1. single Cu adatom on the W(110) surface alloy with 25 at.% Mg in the outermost layer: RPBE (remark: not checked against measurements; the added element's arrangement is assumed) surface migration energy by the hopping mechanism, easiest direction 0.705 eV
2. SiBrCl* → SiBr* + Cl* on the Si-terminated tetragonal MoSi2(112) surface: RPBE//rev-vdW-DF2 (remark: not checked against measurements; the surface itself rearranges) energy change of the surface reaction, each species adsorbed on its own -0.41 eV
3. α-cristobalite SiO2(101) with 4.9 NH2 per nm², band of the C-H stretch of CH2 bonded to C and N (mixed with the antisymmetric C-H stretch of CH3 bonded to C; the higher in wavenumber of 2 such; one mode per cell) at the reacting site after the step N-H* + Hf(NEtMe)4 → N-Hf(NEtMe)3* + HNEtMe, 1.6 nm² cell: PBEsol (remark: not checked against measurements; one of several forms of this termination; the product may have lower forms; rough, from few k-points) total in-plane IR intensity per cell (both components added) 33 km/mol
4. silicon (Fd-3m, cubic), under (001)[100] shear, all other stress components relaxed: HSE06 on r²SCAN geometries (remark: past the first instability in r2SCAN; on a coarse k-mesh that may miss the band edges) Eg at the highest stress reached with r2SCAN 0.00 eV
5. Zr2Al3 (Fdd2), r2SCAN structure, axes c < a < b: PBEsol + Boltzmann transport with a constant relaxation time (remark: the same calculation in r2SCAN missed its lab check on Hall coefficients for a constant mean free path; so anisotropic that a polycrystal's value can lie far from the mean) ordinary RH at 295 K (H ∥ a, low-field limit, negative if electron-like) 3.83 ×10⁻¹⁰ m³/C, ordinary Hall effect (OHE) coefficient in a weak b-axis magnetic field at 295 K (negative for electrons) 3.14 ×10⁻¹⁰ m³/C, ordinary weak-field Hall coefficient at 295 K with the field along the c axis (negative for electron-like carriers) 5.48 ×10⁻¹⁰ m³/C, ordinary ⟨RH⟩ (295 K, B → 0, orientation average) 4.15 ×10⁻¹⁰ m³/C
6. non-crystalline InGaZnO4 formed by cooling at 270 kelvin per picosecond, O atom (bonded to 2 In and 1 Ga; to 3 In and 1 Ga without the defect; 2.87 Å from the defect) at an O vacancy holding one H (charge +1; as H on metal; the missing O was bonded to 1 In and 3 Zn; nearest metals Zn at 1.9 Å, Zn at 2.3 Å, In at 2.6 Å, Zn at 2.9 Å and Ga at 3.2 Å): LAK on r²SCAN geometries (remark: such values missed their lab check; a learned potential made the glass; includes a lasting rearrangement of the glass) ¹⁷O NMR quadrupolar coupling parameter C_Q 5.06 MHz
7. amorphous In-Ga-Zn oxide (In:Ga:Zn = 2:1:2), O atom (bonded to 2 Ga and 1 Zn; 3.80 Å from the defect) at interstitial H (charge -1; as a hydroxyl; nearest metals Zn at 2.3 Å, Ga at 2.5 Å, Ga at 2.5 Å, Zn at 2.6 Å and Zn at 2.8 Å): HSE06 on r²SCAN geometries (remark: such values missed their lab check; a learned potential made the glass; metals trap two of the electrons, and in HSE06 such forms are almost never as stable as charge +1) ¹⁷O NMR quadrupolar coupling parameter C_Q 5.46 MHz
8. gas-phase reaction SiCl3(NHEt) → SiCl3(NH2) + C2H4: transition-state theory on CCSD(T)//PBE0-D3(BJ) (remark: not checked against measurements) log10 of the first-order rate coefficient at the high-pressure limit, in s⁻¹, at 200 °C -21.3, log10 of the first-order rate coefficient at the high-pressure limit, in s⁻¹, at 300 °C -15.2, log10 of the first-order rate coefficient at the high-pressure limit, in s⁻¹, at 400 °C -10.9
9. polar o-phase (Pca21) ZrO2 (111) film with 5 layers of metal ions and vacuum on both sides, polar c axis, 1 O replaced by N on the positive surface and 1 by F on the negative surface per 46 Å² cell: r²SCAN+rVV10 (remark: not checked against measurements; the k-mesh can miss a band edge) bulk-referenced electron affinity (positive polarization face) 2.46 eV, electron affinity (EA) based on the bulk conduction band edge, on the face with negative polarisation charge 2.77 eV
10. SiH3Cl_ad → SiH3_ad + Cl_ad on RhSi(011) (MnP-type, Si-terminated, axes b < a < c): r²SCAN+rVV10//rev-vdW-DF2 (remark: the same calculation in rev-vdW-DF2 missed its lab check; the saddle is mainly another motion than the bond's breaking) activation energy from the adsorbed reactant 0.01 eV, TS energy vs. gas-phase reactant -0.68 eV
11. cyclo[C(CH(CH3)2)CH2CH2CH(CH3)CHCH]* on Ru(0001): rev-vdW-DF2 (remark: this method missed its lab check) reaction energy of formation from gaseous CH4 and gaseous H2 5.71 eV
12. gas-phase reaction Ga(OEt)3 → Ga(OEt)2 + OEt: ωB97M(2)//PBE0-D3(BJ) (remark: not checked against measurements) enthalpy of bond dissociation at 298 K 373.4 kJ mol⁻¹
13. β-Si3N4(0001) with 6.0 NH2/nm² and 6.0 NH/nm², band of the antisymmetric deformation of CH3 bonded to N (8 modes per cell) at the reacting site after the step N-H* + HfCp(NMe2)3 → N-Hf(C5H5)(NMe2)2* + HNMe2, 1.5 nm² per periodic cell: r²SCAN+rVV10 (remark: not checked against measurements; the product may have lower forms) infrared intensity I⊥ (per cell, field perpendicular to the surface plane) 23 km/mol
14. Ti in place of one Ir atom in the top plane of the Ir(111) surface: rev-vdW-DF2 height h of Ti above the top atoms of the bare surface 0.08 Å, Ti displacement from the ideal lattice site 0.08 Å, nearest Ti–Ir separation 2.71 Å, QTAIM charge of Ti 1.43 e, greatest distance moved by a host atom 0.04 Å
15. adsorbed CH3CH(CH3)NC(CH3)NC(CH2)CH3 on Co/Si-terminated CoSi(100): RPBE//rev-vdW-DF2 (remark: the same calculation in rev-vdW-DF2 missed its lab check) ΔE_form with CH4, NH3 and H2 gases as the energy reference 8.49 eV
16. niobium nitride (P-6m2, hexagonal): optB86b-vdW on r²SCAN geometries E_form -1.34 eV per atom [lab value: NbN (phase not stated): formation enthalpy -59 kcal/mol (298 K)]
17. a free-standing (-101) film of 8 cation layers cut from monoclinic (P21/c) HfO2, with 5 H2O taken up on each face per 35 Å² cell: r²SCAN on r²SCAN+rVV10 geometries (remark: the same calculation in r2SCAN+rVV10 missed its lab check) surface energy per unit area (mean of both faces, relative to the crystal and free H2O at 0 K) -0.85 J/m², E_ads per H2O on the clean slab (negative if exothermic) -1.067 eV
18. O interstitial in amorphous In-Ga-Zn-O (In:Ga:Zn = 5:1:6), at a site where it rests at charge 0 as a peroxide ion, with O bonded to In at 2.20 Å, In at 2.28 Å, In at 2.55 Å, and O bonded to In at 2.23 Å, In at 2.28 Å, Zn at 2.40 Å: HSE06 (remark: a learned potential made the glass; not checked against measurements, and a related check on crystals missed; a single hole may be bound too weakly; one site in one model; includes a lasting rearrangement of the glass) correlation energy U including structural relaxation -1.48 eV
19. decomposition of the BO adsorbate to B and O adatoms on molybdenum (110): optB88-vdW//rev-vdW-DF2 (remark: the same calculation in rev-vdW-DF2 missed its lab check) activation energy from the adsorbed reactant 1.08 eV
20. ordered Hf0.5Zr0.5O2 (Pc, monoclinic), Ga atom occupying a Hf lattice site, net spin moment: 1 μB for charge 0, 0 μB for charge -1: HSE06 (remark: the same atoms are lower as another defect; such values missed their lab check) energy of the effective phonon mode at charge 0, 1D configuration coordinate for the 0/-1 transition 28 meV, Franck–Condon relaxation energy in charge state -1 after a vertical transition from charge state 0 1.40 eV, dimensionless Huang–Rhys coupling constant S for the defect relaxing in charge state -1 from its charge 0 geometry 38, energy of the effective phonon mode at charge -1, 1D configuration coordinate for the 0/-1 transition 32 meV, emission FWHM at 0 K for electron capture in charge state 0 0.56 eV
21. an adlayer of atomic Br on Al-terminated Al3Ta(110), 1.4 nm² cell: r²SCAN+rVV10//rev-vdW-DF2 (remark: not checked against measurements; lies above a mixture of thinner and denser layers in rev-vdW-DF2) adsorbate formation energy averaged over the layer, 5.7 nm⁻², with the chemical potential set by Br2(g) -2.02 eV
22. free pair of neutral krypton and lutetium atoms, lowest state found, head-on (180° c.m. scattering), c.m. energies: scalar-relativistic PBE0 (remark: not checked against measurements) classical turning point at 1 eV 2.520 Å, classical turning point at 3 eV 2.174 Å, classical turning point at 10 eV 1.819 Å, classical turning point at 30 eV 1.508 Å, classical turning point at 100 eV 1.186 Å, classical turning point at 300 eV 0.922 Å
23. gas-phase dissociation AlH2Ph⁺ → AlH2 + Ph⁺: ωB97M-V//ωB97X-D3(BJ) (remark: not checked against measurements) D(0 K) 3.22 eV
24. organosilicate glass (SiCOH) with CH2 as a quarter of its bridges (modelled as Si32C16O48H32), one Xe atom: transition-state theory on r²SCAN+rVV10 (remark: not checked against measurements; the glass is a bond-switching model; may hold only below about 10^4 Pa; uncertain by an order of magnitude or more; a real film may be far more permeable) base-10 logarithm of the dilute-gas permeability P in mol/(m s Pa) at 25 °C, median across 5 cells -38.3
25. F-terminated bixbyite In2O3(111) (3.4 F nm⁻²), reaction In(HCOO)2* + F* + HCOOH(g) → In(HCOO)3* + HF(g) at a top In atom (originally bonded to 3 O and 3 F), 1.78 nm² slab cell: rev-vdW-DF2//r²SCAN+rVV10 (remark: not checked against measurements; a state may be metastable) ligand-uptake reaction energy 0.11 eV
26. N2* → 2 N* on the Si-terminated (10-12) surface of TaSi2: harmonic transition-state theory on RPBE//rev-vdW-DF2 (remark: the surface itself rearranges) log10(k_rev/s⁻¹) at 300 °C, per site at unit coverages -14.0
27. CH3F adsorbed on Ni/Si-terminated NiSi(111): rev-vdW-DF2 (remark: this method missed its lab check) ΔE_ads (negative for stable adsorption) -0.24 eV, ΔE_form with CH4, HF and H2 gases as the energy reference 0.87 eV
28. gas-phase DEA reaction SiFClBrI + e⁻ → SiClBrI⁻ + F: r²SCAN-D4//ωB97X-D3(BJ) (remark: not checked against measurements) thermochemical onset at 0 K 3.30 eV
29. the gas-phase dissociative electron attachment e⁻ + SiH3SiH → Si(SiH3)⁻ + H: PBE0-D3(BJ)//ωB97X-D3(BJ) (remark: not checked against measurements) thermochemical onset at 0 K 1.20 eV
30. Mg-doped polar orthorhombic ZrO2 (Pca2₁) with Mg on 6.25% of cation sites and charge-compensating vacancies on 3.12% of O sites, film orientation (001), biaxial strain +2%, alloy model: one Zr30Mg2O62 SQS, domain state: single, tensor axes: 1 = long axis, 3 = P direction from the fluorite reference: r²SCAN+rVV10 (remark: not checked against measurements) second-order elastic constant C44 63 GPa, second-order elastic constant C55 52 GPa, second-order elastic constant C66 73 GPa
31. thermal ALD of CoSi2 on Si-terminated CoSi2(111) from Co2(CO)8, then SiHCl3, then H2, doses: 10 Pa for 2 s then 100 Pa for 10 s then 100 Pa for 10 s, with 5 s purges: a mean-field microkinetic model on optB88-vdW//rev-vdW-DF2 (worse than guessing on published processes) (remark: this model missed its lab check; growth from the precursor alone may be false; the model has no sink for the precursor's carbon, so any that stays limits growth; no growth of CoSi2, with solid C favoured; that may be false, as this functional puts deposition too far uphill) net Co gain per ALD cycle at a substrate temperature of 100 °C 0.00 atoms/nm², net Si gain per ALD cycle at a substrate temperature of 100 °C 0.00 atoms/nm²
32. SiH2Cl2 adsorbed on bare Co(0001), coverage 1.19 per nm², reacted: split into SiCl2 (on Co) and 2 × H (on Co), 2 Si-H bonds opened: r²SCAN+rVV10 QTAIM net charge on the adsorbate's original atoms -0.54 e, change in work function on adsorption (ΔΦ) 0.04 eV, size of the Hirshfeld-partitioned spin moment on the adsorbed species 0.19 μ_B